Computed values

According to PBE0-D3(BJ)//ωB97X-D3(BJ), the electron-induced dipolar dissociation of gaseous TiF3(NH2) into F⁻ and TiF2(NH2)⁺ (remark: not checked against measurements) has a thermochemical threshold Eth(0 K) of 10.54 eV.
At the CCSD(T)//ωB97X-D3(BJ) level, the gas-phase dissociative electron attachment e⁻ + GaH2(SiMe3) → GaH(SiMe3)⁻ + H (remark: not checked against measurements) shows a thermochemical threshold Eth(0 K) of 2.00 eV.
At the ωB97M-V//ωB97X-D3(BJ) level, the gas-phase dissociative electron attachment e⁻ + Cu(acac)(CNMe) → Cu(CNMe)⁻ (as loosely held pieces) + acac (CNMe: methyl isocyanide, acac: acetylacetonato) (remark: not checked against measurements) shows a thermochemical threshold Eth(0 K) of 3.53 eV.
At the PBE0-D3(BJ)//ωB97X-D3(BJ) level, the gas-phase dissociative ionization e⁻ + In(Me-amd) → In⁺ + Me-amd + 2 e⁻ (Me-amd: N,N'-dimethylacetamidinato) (remark: not checked against measurements) shows a thermochemical threshold Eth(0 K) of 8.95 eV.
According to PBE0-D3(BJ)//ωB97X-D3(BJ), the gas-phase dissociative electron attachment e⁻ + HfCl3(NMe2) → HfCl3⁻ + NMe2 (remark: not checked against measurements) has a thermochemical threshold Eth(0 K) of 2.90 eV.
According to r²SCAN-D4//ωB97X-D3(BJ), the gas-phase dissociative electron attachment e⁻ + Ru(acac)2(CO)2 → Ru(acac)(CO)2 + acac⁻ (acac: acetylacetonato) (remark: not checked against measurements) has a thermochemical threshold Eth(0 K) of 0.57 eV.
At the B2GP-PLYP-D3(BJ)//ωB97X-D3(BJ) level, the dissociative (e,2e) reaction of gas-phase WFCl5 leading to neutral WCl5 and the F⁺ ion (remark: not checked against measurements) shows a thermochemical threshold Eth(0 K) of 21.24 eV.
According to B2GP-PLYP-D3(BJ)//ωB97X-D3(BJ), the gas-phase electron-impact dissociative ionization CH2CHO + e⁻ → CH2⁺ + HCO + 2e⁻ (parent molecule: vinoxy radical) (remark: not checked against measurements) has a thermochemical threshold Eth(0 K) of 14.38 eV.
According to B2GP-PLYP-D3(BJ)//ωB97X-D3(BJ), the gas-phase dissociative ionization e⁻ + AlMe(hfac) → AlMe + hfac⁺ (rearranged) + 2 e⁻ (hfac: hexafluoroacetylacetonato) (remark: not checked against measurements) has a thermochemical threshold Eth(0 K) of 15.37 eV.
According to ωB97M-V//ωB97X-D3(BJ), the CH3⁻ + CH2Br fragmentation channel in DEA to gaseous C2H5Br (parent molecule: bromoethane) (remark: not checked against measurements) has a thermochemical threshold Eth(0 K) of 3.78 eV.
According to ωB97M-V//ωB97X-D3(BJ), the gas-phase dissociative electron attachment e⁻ + AlCl2(OH) → AlCl(OH) + Cl⁻ (remark: not checked against measurements) has a thermochemical threshold Eth(0 K) of 1.50 eV.
At the ωB97M-V//ωB97X-D3(BJ) level, gas-phase dissociative attachment (e + SbCl3(OH2) → Cl + SbCl2(OH2)⁻, anion made up of weakly associated fragments) (remark: not checked against measurements; a ground state's spin is unsure) shows a thermochemical threshold Eth(0 K) of 1.34 eV.
According to CCSD(T)//ωB97X-D3(BJ), the gas-phase ion-pair formation e⁻ + CF3CF=CH2 → CF3⁻ + CH2=CF⁺ + e⁻ (parent molecule: 2,3,3,3-tetrafluoropropene) (remark: not checked against measurements) has a thermochemical threshold Eth(0 K) of 11.66 eV.
According to ωB97M-V//ωB97X-D3(BJ), the gas-phase dissociative ionization e⁻ + BH2(tBu) → BH2⁺ + tBu + 2 e⁻ (remark: not checked against measurements) has a thermochemical threshold Eth(0 K) of 12.27 eV.
At the CCSD(T)//ωB97X-D3(BJ) level, the gas-phase reaction e + Si(SiH3) → Si⁺ + SiH3 + 2e (remark: not checked against measurements) shows a thermochemical threshold Eth(0 K) of 10.59 eV.
At the CCSD(T)//ωB97X-D3(BJ) level, the gas-phase DEA reaction PF2Cl + e⁻ → PF2 + Cl⁻ (remark: not checked against measurements) shows a thermochemical threshold Eth(0 K) of 0.14 eV.
At the CCSD(T)//ωB97X-D3(BJ) level, the gas-phase dissociative ionization e⁻ + AlH(SMe) → Al(SMe)⁺ + H + 2 e⁻ (remark: not checked against measurements) shows a thermochemical threshold Eth(0 K) of 10.08 eV.
At the B2GP-PLYP-D3(BJ)//ωB97X-D3(BJ) level, the gas-phase dissociative ionization e⁻ + YH2(OH) → YH(OH)⁺ + H + 2 e⁻ (remark: not checked against measurements) shows a thermochemical threshold Eth(0 K) of 8.80 eV.
According to B2GP-PLYP-D3(BJ)//ωB97X-D3(BJ), the electron-induced dipolar dissociation of gaseous SnF3Cl into Cl⁻ and SnF3⁺ (remark: not checked against measurements) has a thermochemical threshold Eth(0 K) of 10.16 eV.
According to B2GP-PLYP-D3(BJ)//ωB97X-D3(BJ), the gas-phase dissociative electron attachment e⁻ + SnMe2(tBu) → SnMe(tBu) + CH3⁻ (remark: not checked against measurements) has a thermochemical threshold Eth(0 K) of 1.70 eV.
At the B2GP-PLYP-D3(BJ)//ωB97X-D3(BJ) level, the gas-phase ion-pair formation e⁻ + InBr3(SMe2) → InBr2(SMe2)⁺ + Br⁻ + e⁻ (remark: not checked against measurements) shows a thermochemical threshold Eth(0 K) of 6.83 eV.
At the ωB97M-V//ωB97X-D3(BJ) level, the gas-phase DEA reaction SiCl2I + e⁻ → SiCl2 + I⁻ (remark: not checked against measurements) shows a thermochemical threshold Eth(0 K) of -1.75 eV.
At the B2GP-PLYP-D3(BJ)//ωB97X-D3(BJ) level, the gas-phase dissociative electron attachment e⁻ + PH2(NCO) → PH2⁻ + NCO (remark: not checked against measurements) shows a thermochemical threshold Eth(0 K) of 2.52 eV.
According to r²SCAN-D4//ωB97X-D3(BJ), the gas-phase dissociative electron attachment e⁻ + BH2(OtBu) → BH2 + OtBu⁻ (remark: not checked against measurements) has a thermochemical threshold Eth(0 K) of 4.00 eV.